Calculated properties

clean alpha-phase Al2O3(0001) substrate after Cr(CO)6 adsorption, molecular adsorption, coverage 0.73 nm⁻²
functional: rev-vdW-DF2//r2SCAN+rVV10
remark: not checked against measurements
ΔE_ads (negative means binding): -0.99 eV

diamond (C), complex of a C self-interstitial and a C self-interstitial (C_i–C_i), charge -1, spin 1/2, about C1 symmetry, nucleus: C with 4 C at 1.50 to 1.55 Å, 2.54 Å from the atom with the most spin
functional: r2SCAN on HSE06 geometries
integrated spin magnetization in the atom's Voronoi volume: 0.023 electrons

elementary step CC(O)O* + * → CO2* + C* on Ir(211)
functional: rev-vdW-DF2
carbon–carbon distance in the transition structure (bond being broken): 2.14 angstrom
modulus of the imaginary harmonic frequency of the transition structure on a rigid slab: 440 cm^-1
net Bader charge of the adsorbate at the transition state: -0.73 e
ZPVE correction to the forward barrier height: -0.08 eV

gaseous BF3(OMe2), name: (dimethyl ether)trifluoroboron
functional: ωB97M-V//ωB97X-D3(BJ)
energy change of the cation on relaxation from the neutral geometry (cation consists of weakly bound fragments): -1.78 eV

bare Cu(111), inhibitor layer of 1,3-dimethylimidazol-2-ylidene (bound by IMe → C5H7N2* + ½ H2), 1.48 nm² cell
functional: optB88-vdW//r2SCAN+rVV10
remark: r2SCAN+rVV10 missed its lab check on layers' densities and losses
saturation density of molecules, until sites are exhausted or further molecules bind over 0.8 eV more weakly than the first: 3.4 molecules per nm²

Al2O3 layer on the (110) surface of In0.5Ga0.5As, As atom (bonded to 2 Ga at 2.46 Å and 1 In at 2.67 Å; 2.5 Å from the defect's centre; 0.5 Å into the In0.5Ga0.5As from the interface) at a Ga dangling bond (backed by three As) (charge +1; 1.3 Å into the In0.5Ga0.5As from the interface) in a stack
functional: HSE06 ΔSCF
remark: atoms' shifts narrowly missed their lab check; one small model of the interface; the alloy is an ordered stand-in
As 3d BE shift (reference: mean line position inside defect-free In0.5Ga0.5As): 0.26 eV

SiBCN glass (H atomic fraction 8%, model stoichiometry Si28B24N54C8H10), reaction B-N + NH3 → B-NH2 + H-N of one molecule with one B-N bond, representative site, bond length 1.44 Å, first shell of attacked B: 2 N + 1 C, first shell of leaving N: 2 B + 1 Si at 98° and 129° to the bond
functional: PBE0-D3(BJ) on r2SCAN+rVV10 geometries
remark: the glass is a bond-switching model; this glass's gap and easiest reactions may be those of defects
theoretical E_LUMO − E_HOMO at Γ for the starting cell without the molecule: 3.82 eV
theoretical E_g (supercell, Γ, pre-reaction complex): 4.50 eV

the reaction SiH3OH* → SiH3* + OH* on Si-terminated tetragonal WSi2(112)
functional: harmonic transition-state theory on r2SCAN+rVV10//rev-vdW-DF2
remark: the same calculation in rev-vdW-DF2 missed its lab check on barriers
log10(k_f/s⁻¹) at 200 °C: 6.4
log10(k_f/s⁻¹) at 300 °C: 7.3
log10(k_f/s⁻¹) at 400 °C: 7.9
300 °C reverse rate constant per site at unit coverages, log10(k/s⁻¹): -2.5
base-10 logarithm of the reactive sticking coefficient at 300 °C: -3.3

bare CoSi2(111), ending in a Si-Co-Si trilayer, reaction Hf(NMe2)4 → Hf(NMe2)3* + NMe2* (Hf(NMe2)4 = tetrakis(dimethylamido)hafnium), 1.10 nm² cell
functional: r2SCAN+rVV10
remark: this method missed its lab check on barriers; crowded by its periodic images
E_TS − E_IS, with the adsorbed state as initial state (IS): 0.57 eV
apparent activation energy relative to the separated reactants: -3.31 eV

bare Mo(110), Cl atom (in Cl3Ta; bonded to Ta, and to Mo of the surface) of reacted TaCl5 (split into Cl3Ta (on Mo) and 2 × Cl (on Mo)), coverage 0.89 per nm²
functional: PBEsol ΔSCF on r2SCAN+rVV10 geometries
remark: its lab check passed, but had no case like this; other products may be lower
Cl 2p3/2 BE (vs. E_F, one-point calibration to experiment): 199.38 eV

reaction Ti(CH3CH(CH3)O)4* → Ti(CH3CH(CH3)O)3(CH3C(CH3)O)* + H* on Al-terminated Al3Ti(110)
functional: optB88-vdW//rev-vdW-DF2
remark: this method puts whole depositions too far uphill
reaction energy relative to isolated adsorbed species, without coadsorbate interactions: 0.54 eV

hexagonal TaN (P-6m2), WC-type, (0001)[1-100] shear, other stress components relaxed
functional: r2SCAN
effective elastic constant of the slowest sound wave at shear strain γ = 14%: 57.2 GPa

polar orthorhombic (Pca21) Hf0.5Zr0.5O2 with La on 12.5% of the cation sites and compensating vacancies on 3.12% of the O sites, stress-free, one quasi-random Hf14Zr14La4O62 cell, single domain, axis 1 the long one and 3 along the polarization as counted from fluorite
functional: PBEsol
remark: not checked against measurements
stiffness coefficient C44: 69 GPa
stiffness coefficient C55: 59 GPa
stiffness coefficient C66: 75 GPa

O-vacancy defect in a-In-Ga-Zn-O of metal composition In:Ga:Zn = 1:1:2 (atomic), averaged over samples
functional: HSE06 (relaxed in HSE06)
remark: a learned potential made the glass; not checked against measurements
long-range diffusion barrier relative to the most stable site, q = +2: 1.32 eV

amorphous oxide with a metal composition of In:Ga:Zn = 1:4:1, O atom (bonded to 2 Ga and 1 Zn; 3.98 Å from the defect) at an O vacancy holding one H (charge +1; as H on metal; the missing O was bonded to 3 Ga; nearest metals Ga at 1.8 Å, Ga at 2.0 Å, Ga at 2.1 Å, Ga at 2.8 Å and Ga at 3.4 Å)
functional: r2SCAN
remark: not checked against measurements; a learned potential made the glass; without the cell's charged background, about 0.2 eV higher per unit of positive charge; with the core hole its sign may differ
initial-state oxygen 1s core-electron binding energy minus its mean value in the film without defects: -0.04 eV
initial-state O 1s core-level binding energy shift relative to the same atom in the defect-free structure: -0.01 eV

gaseous CuHCl⁻, singlet, anion of: chlorohydridocopper
functional: ωB97X-D3(BJ)
harmonic vibrational frequency of mode 1 of 4 (ascending order): 315 cm^-1
harmonic vibrational frequency of mode 2 of 4 (ascending order): 456 cm^-1
harmonic vibrational frequency of mode 3 of 4 (ascending order): 457 cm^-1
harmonic vibrational frequency of mode 4 of 4 (ascending order): 1704 cm^-1

reaction Ti(N(CH3)2)4(g) + Al(C2H5)3(g) → TiAl(s) + 2 HN(CH3)2(g) + 2 CH3NCH2(g) + 3 C2H4(g) + 3/2 H2(g)
functional: optB88-vdW//rev-vdW-DF2
remark: this method missed its lab check, putting depositions too far uphill
reaction energy (electronic): 6.31 eV
thermodynamic driving force as ΔG of reaction at 200 °C, each gas at 1 bar: 1.50 eV
thermodynamic driving force as ΔG of reaction at 300 °C, each gas at 1 bar: 0.62 eV
thermodynamic driving force as ΔG of reaction at 400 °C, each gas at 1 bar: -0.25 eV

clean monoclinic HfO2(-111) surface, ligand transfer O* + CF4 → O-CF3* + F*, which hands F to a top Hf atom (originally bonded to 6 O), periodic surface cell, 1.31 nm² in area
functional: transition-state theory on r2SCAN+rVV10
remark: not checked against measurements
log10(rate/s⁻¹) per free site, from the gas at 1 Torr and 150 °C: -17.0
log10(rate/s⁻¹) per free site, from the gas at 1 Torr and 250 °C: -13.3
log10(rate/s⁻¹) per free site, from the gas at 1 Torr and 350 °C: -10.8
log10(k/s⁻¹) from the adsorbed state at 150 °C: -11.2
log10(k/s⁻¹) from the adsorbed state at 250 °C: -6.7
log10(k/s⁻¹) from the adsorbed state at 350 °C: -3.7

(Sn_Ga + H) near the a-SiO2/a-InGaZnO4 interface (model 2), 6.3 Å into the a-InGaZnO4 from interface 1
functional: HSE06
remark: one site in one model; not checked against measurements
DFT reaction energy of passivation against H2 molecules, E_F at mid-gap in amorphous InGaZnO4 (negative values exothermic): -2.18 eV

O interstitial in amorphous In-Ga-Zn-O (In:Ga:Zn = 10:1:1), at a site where it rests at charge 0 as a peroxide ion, with O bonded to In at 2.24 Å, Ga at 2.26 Å, In at 2.27 Å, and O bonded to In at 2.14 Å, In at 2.29 Å, Fermi level at the conduction band minimum, against ½O2
functional: HSE06 (relaxed in HSE06)
remark: a learned potential made the glass; not checked against measurements, and a related check on crystals missed; one site in one model
defect formation energy E^f[X^q] for q = 0: 0.97 eV
defect formation energy E^f[X^q] for q = -1: 0.79 eV
defect formation energy E^f[X^q] for q = -2: -0.05 eV

gaseous CrMe2⁺, sextet, rearranged, cation of: dimethylchromium
functional: ωB97X-D3(BJ)
ZPE correction: 2.073 eV

I⁻ formation from gas-phase SiHI⁻ by neutral loss of SiH
functional: ωB97M-V//ωB97X-D3(BJ)
remark: not checked against measurements
dissociation energy D_0: 1.46 eV

hydroxylated (101) surface of α-cristobalite SiO2, 4.9 OH nm⁻², all single silanols, reaction O-H* + Hf(OEt)4 → O-Hf(OEt)3* + EtOH (first ligand exchange), slab model with a 1.63 nm² lateral cell
functional: HSE06-D3(BJ)//r2SCAN+rVV10
remark: not checked against measurements
ΔE_ads before reaction (negative if bound): -1.61 eV
E_rxn (separated products vs. separated reactants): -1.29 eV
reaction energy from separated reactants to separated products, best site found: -1.36 eV
reaction energy ΔE, separated reactants → adsorbed products (before desorption): -2.15 eV
desorption energy E_des (gaseous product): 0.86 eV

gaseous MoF4
functional: ωB97X-D3(BJ)
dipole moment: 0.02 D